r2SCAN meta-GGA predicts that PuB4 (P4/mbm, No. 127) has a real permittivity ε′ at 633 nm of 3.5 and an ε″(633 nm) of 20.